DFT results

cubic Cu₂O₄Se
functional: r²SCAN+U
shear modulus of elasticity: 28 GPa
elastic modulus (E): 75 GPa

magnesium palladium bromide (MgPdBr₆) in P-31c, temperature: 300
functional: Boltzmann equation in PET-MAD, on a structure that the potential relaxed and DFT didn't
mean lattice thermal conductivity κL at 300 K (BTE, machine learning potential): 1.47 W/m-K
maximum directional lattice thermal conductivity κ_lat at T = 300 K (BTE with MLIP force constants): 2.03 W/m-K
phonon thermal conductivity κph in the direction where it is lowest, from the Boltzmann equation with an ML potential at 300 K: 0.35 W/m-K
anisotropy factor κ_lat(max)/κ_lat(min) at T = 300 K from the BTE with MLIP force constants: 5.89
Tr(κL)/3 of the isotope-pure crystal at 300 K from the phonon Boltzmann equation with an ML interatomic potential: 1.48 W/m-K
mean ratio of phonon linewidth to phonon frequency at 300 K from the Boltzmann equation with MLIP force constants: 1.55 %

Cu3TaTe4 in Fmm2
functional: HSE
calculated smallest direct gap: 1.99 eV
calculated band gap in the presence of spin-orbit coupling: 1.42 eV

RhP₂O₆ in C2/c, interstitial hydrogen (Hᵢ)
functional: the study of a defect (r²SCAN, against HSE06's band edges)
E_form (mid-gap Fermi level, growth conditions favoring the defect): 1.59 eV

lithium yttrium telluride (LiYTe₂) in P-3m1, (10-11)-oriented surface
functional: r²SCAN
surface energy per unit area: 0.44 J/m^2

praseodymium samarium germanide (Pr₃Sm₂Ge₃) in P6₃/mcm, (0001)-oriented surface
functional: GGA-PBEsol
surface energy per unit area: 1.00 J/m^2

NaMo₂P₃O₁₂ in C2
functional: r²SCAN+U
highest magnetic moment on any atom: 1.12 μ_B
spontaneous magnetization: 0.00 T
energy of the lowest non-ferromagnetic order relative to the ferromagnetic state: -4 meV per magnetic atom

CdN₂H₆F₂ in C2
functional: r²SCAN+D4
net magnetization: 0.00 Bohr magnetons per atom